DFT results

NaC₉ [Cmmm, no. 65] | r2SCAN+rVV10 | atomic volume 11.0 Å³ per atom